Hg3ZnSe2Te2 (space group R3m), on the lattice of Cd3ZnSe2Te2; PET-OMat-S (machine-learned potential); B0 42 GPa
SnLa2Br2 (space group P-3m1, #164); vdW-DF-C09; B0 31 GPa
RuCo2AlC (space group P4/mmm); MACE-MPA-0 (machine-learned potential); B0 218 GPa
GaAg2Ba (space group R-3m, #166); vdW-DF-C09; B0 51 GPa
InAu2 (space group C2/m, #12); MACE-MPA-0 (machine-learned potential); B0 83 GPa
Zn2Ba (space group Imma, #74); PBEsol; B0 34 GPa
Pb5ZnS2Te4 (space group Cm); PET-OMat-S (machine-learned potential); B0 20 GPa
Pb2AlLiO6 (space group R3, #146); MACE-MPA-0 (machine-learned potential); B0 82 GPa